Within HSE06 on r2SCAN geometries, an O atom (bonded to 1 In and 3 Zn; 3.48 Å from the defect) at an O vacancy holding two H (charge +2; as one H on metal and a hydroxyl; the missing O was bonded to 1 Ga and 2 Zn; nearest metals Ga at 2.1 Å, Zn at 2.2 Å, Zn at 2.5 Å, Zn at 3.3 Å and Ga at 3.9 Å) in low-density amorphous structure of InGaZnO4 at 5.53 grams per cubic centimetre (remark: such values missed their lab check; a learned potential made the glass) is found to have a nuclear quadrupole coupling constant C_Q of ¹⁷O of 1.76 MHz.